DFT results

When NaGaBr4 [I41/a] is calculated with r2SCAN+rVV10, the ε_s is 8.3. When Ca3GeSe4 [R3m, #160] is calculated with r2SCAN+rVV10, the density is 4.13 g/cm3, the E_hull (compound itself excluded from the hull) is 16 meV per atom and the E_coh is 4.49 eV atom⁻¹. When KNa(NO2)2 [C2/m, #12] is calculated with r2SCAN meta-GGA, the calculated direct gap E_g^dir is 3.04 eV. When Th2PON [Amm2, #38] is calculated with a calculation of effective masses (r2SCAN on HSE06's structure, without spin-orbit coupling), the ⟨m_h*⟩ is 0.56 m0, the m*_DOS,e is 0.70 m0, the m*_e along the lightest axis is 0.25 m0, the electron effective mass in the heaviest direction is 1.98 m0, the energy separation to the next conduction band at the CBM is 0.84 eV and the m*_DOS of holes (r2SCAN) is 0.95 m0. When BaPdS2 [Cmcm, #63] is calculated with r2SCAN, of the electrons alone, at long wavelengths, the birefringence is 0.684 and the index of refraction is 2.654. When KGa5Sn8O16 [I-4, #82] (gap: G0W0, wavelength: 589, thickness: 500) is calculated with an independent-particle absorption spectrum (r2SCAN, shifted to G0W0's gap), the calculated blueshift of the optical absorption onset from the electronic band gap is 0.08 eV, the real part of the complex refractive index at 589 nm is 1.86 and the Δn at 589 nm is 0.014. We ran r2SCAN meta-GGA on half-Heusler TaFeSb and found that its V/N is 17.2 Å³ per atom. When TaI2BrF6 [P1, #1] is calculated with HSE06 hybrid DFT, the calculated band gap E_g is 2.67 eV. We ran r2SCAN+U on spherocobaltite (cobalt carbonate) and found that its formation energy is -1.52 eV atom⁻¹. As measured, it has a formation enthalpy of -713 kJ/mol (298 K). We ran r2SCAN meta-GGA on SrPbS2 [I41/amd] and found that its electron effective mass m* is 0.33 m0. When cesium phosphate [R3m, #160] is calculated with DFT (PBEsol) (remark: without LO-TO splitting), the maximum zone-center phonon frequency (no LO-TO splitting) is 965 cm^-1. When Li3Au2I5 [C222_1, #20] (gap: HSE06, wavelength: 589, thickness: 500) is calculated with r2SCAN+rVV10 with independent particles and HSE06's gap, at long wavelengths, the zero-frequency IPA refractive index n(0) is 2.05 and the zero-frequency birefringence at the independent-particle level is 0.086. When Re2Zn [P6_3/mmc, #194] is calculated with r2SCAN meta-GGA, the formation energy is 0.02 eV atom⁻¹. We ran r2SCAN meta-GGA on Ba2Pd3Ge5 [Ibam] and found that its density is 7.47 g/cm3, its E_hull (compound itself excluded from the hull) is 26 meV per atom, its E_coh is 4.20 eV atom⁻¹ and its N(E_F) is 0.46 per eV per atom. When Sr6GaGe [P-6, #174] is calculated with DFT (PBEsol), the logarithmic average phonon frequency ω_log is 8.4 meV and the λ⟨ω²⟩ is 19 meV². When TlSbO3 [P-31c, #163] (temperature: 300) is calculated with Boltzmann equation in PET-MAD, on a structure that the potential relaxed and DFT didn't, the MLIP-BTE fraction of phonon thermal conductivity arising from intermode tunneling at 300 K is 5 %, the relative contribution of four-phonon processes to the scattering of heat-carrying modes at 300 K, from the Boltzmann transport equation with a machine-learned potential is 5 % and the phonon mean free path at 50% cumulative lattice thermal conductivity at 300 K (BTE, machine-learning potential) is 16.1 nm.